[r2SCAN+U+rVV10] spinel ZnGa2O4 (Fd-3m): mean atomic volume = 10.2 Å³ per atom
[DFT (r2SCAN)] HfTa₃C₄ (P2/c): shear elastic modulus = 225 GPa, Young's modulus of elasticity = 546 GPa
[DFT (r2SCAN)] B19 MoRh (Pmma), (001) slab: γ_surf = 2.33 J m-2
[DFT (r2SCAN)] Cd₄BeTe₅ (I4̄): crystal density = 5.65 g/cc, ΔE vs. competing phases = 14 meV/atom, cohesive energy of the solid = 2.48 eV/atom
[DFT (r2SCAN)] TaPt (P4/mmm): crystal density = 19.38 g/cc, ΔE vs. competing phases = -16 meV/atom, cohesive energy of the solid = 7.47 eV/atom, N(E_F) = 0.50 per eV per atom
[r2SCAN+rVV10] TiGeTe₄ (Cmc2₁), neutral vacancy on the germanium sublattice: vacancy-induced change in total magnetic moment = 0.00 Bohr magnetons
[DFT (r2SCAN)] ZnSO₄ (zinc(II) sulfate) (F4̄3m), (110) slab: γ_surf = 0.31 J m-2
[DFT (r2SCAN)] MgAl₁₀O₁₆ (Cm), (100) slab: γ_surf = 1.31 J m-2